Computed values

r2SCAN gives a Ga atom (bonded to 4 O at 1.82 to 1.93 Å) (the lower in coupling of 2 such) in amorphous In-Ga-Zn-O (In:Ga:Zn = 1:2:1) (sample 7, generated by quenching, no defect introduced) (remark: such values missed their lab check; a learned potential made the glass) a NQCC C_Q for Ga-71 of -11.0 MHz and an EFG asymmetry parameter η of 0.28. HSE06 on r2SCAN geometries predicts that a Ga atom (bonded to 5 O at 1.92 to 1.97 Å) in amorphous Ga-Zn-O with Ga:Zn = 5:1 (sample 3, generated by quenching, no defect introduced) (remark: such values missed their lab check; a learned potential made the glass) has a NQCC C_Q for Ga-71 of 14.1 MHz.